{"compound": "GaNiY(1 0 1) surface", "space_group": "Pnma", "system": "NSP calculation", "method": "r2SCAN+rVV10", "surface energy [J/m²]": 1.35}
{"compound": "Sn6Fe6Sc(11-20) surface", "space_group": "P6/mmm", "method": "r2SCAN meta-GGA", "work function [eV]": 4.04}
{"compound": "Ca3MgSe4", "space_group": "P4/mmm", "method": "G0W0 with spin-orbit coupling", "calculated band gap [eV]": 3.83}
{"compound": "TiCa2N2", "space_group": "P-3m1", "method": "r2SCAN+rVV10", "formation energy [eV per atom]": -1.26}
{"compound": "Sn4CuCa23O32", "space_group": "Amm2", "method": "r2SCANh", "remark": "the magnetic order is undecided", "largest atomic moment [μB]": 0.72, "magnetisation [T]": 0.01}
{"compound": "weberite-type TaLa3O7", "system": "He_i center", "method": "r2SCAN meta-GGA", "binding energy of one added He atom [eV]": -0.61, "volume that one added He atom takes up [Å³]": 8.5, "change of the cell's net moment with one He atom added [μB]": 0.00}
{"compound": "Zr3Sc2Y3N8", "space_group": "R-3m", "method": "r2SCAN meta-GGA", "volume [Å³ per atom]": 12.8}
{"compound": "tetragonal tungsten silicide(1 1 0) surface", "method": "r2SCAN meta-GGA", "adsorption energy of O by r2SCAN [eV]": -0.87, "adsorption energy of C by r2SCAN [eV]": 1.76, "adsorption energy of C less that of O by r2SCAN [eV]": 2.63}
{"compound": "CrPdTe4", "space_group": "P2/m", "method": "r2SCAN meta-GGA", "shear modulus [GPa]": 12, "Young's modulus [GPa]": 32}
{"compound": "Ir5Ge7", "space_group": "I4mm", "method": "r2SCAN meta-GGA", "net magnetic moment [μB per atom]": 0.00}
{"compound": "Ac4GeTe3", "space_group": "Cmmm", "method": "r2SCAN meta-GGA", "net magnetic moment [μB per atom]": 0.00}
{"compound": "USrBa2O6", "space_group": "R-3", "method": "a search for surface states (r2SCAN)", "remark": "may differ on a face or cut of like energy", "calculated reach of empty surface states into the gap [eV]": 0.22, "calculated reach of filled surface states into the gap [eV]": 0.34, "calculated part of the gap that surface states fill [eV]": 0.56}
{"compound": "Sn2Ga10O19", "space_group": "Cmc2_1", "method": "HSE06 hybrid DFT", "net magnetic moment [μB per atom]": 0.00}
{"compound": "Rh4Mg3B2", "space_group": "P2/m", "method": "r2SCAN meta-GGA", "formation energy [eV per atom]": -0.56}
{"compound": "Ru2Ba3O9", "space_group": "R-3m", "method": "r2SCAN meta-GGA", "shear modulus [GPa]": 51, "Young's modulus [GPa]": 133}
{"compound": "Ga4GeSb2Se", "space_group": "I-42m", "system": "Cl_i center", "method": "r2SCAN, against HSE06's band edges", "defect's donor level, below the conduction-band bottom [eV]": 0.17, "defect's acceptor level, above the valence-band top [eV]": 0.49, "defect's deepest level, from the nearer band edge [eV]": 0.17}